Calculated properties

An ordered monolayer of the thiol C18H38S (R-SH → RS* + ½ H2, R = octadecyl) on clean rhenium (0001) surface (3.81 molecules/nm², 1 per cell) was studied in r²SCAN+rVV10 on rev-vdW-DF2 geometries (remark: not checked against measurements), where its reaction energy per molecule (from the uncoated surface and the gas, negative if favourable) equals -3.73 eV and its work function of the uncoated surface equals 5.18 eV.

An ordered monolayer of the carboxylic acid C13H10O2 (R-COOH → RCOO* + ½ H2, R = biphenyl-4-yl) on bare Au(111) (4.58 molecules per nm², 2 per cell) was studied in r²SCAN+rVV10 on rev-vdW-DF2 geometries (remark: not checked against measurements; without the herringbone reconstruction), where its reaction energy per molecule (from the uncoated surface and the gas, negative if favourable) equals -0.55 eV and its work function of the uncoated surface equals 5.28 eV.

An ordered monolayer of the thiol C7H8S (R-SH → RS* + ½ H2, R = benzyl) on bare Rh(111) (4.6 molecules per nm², 2 per cell) was studied in optB88-vdW on rev-vdW-DF2 geometries (remark: not checked against measurements), where its reaction energy per molecule (from the uncoated surface and the gas, negative if favourable) equals -2.30 eV.

An ordered monolayer of the carboxylic acid C7H6O2 (R-COOH → RCOO* + H*, R = phenyl, H* on a surface anion) on unpassivated (10-10) face of wurtzite ZnO (3.98 molecules/nm², 2 per cell) was studied in optB88-vdW on rev-vdW-DF2 geometries (remark: not checked against measurements), where its reaction energy per molecule (from the uncoated surface and the gas, negative if favourable) equals -2.63 eV.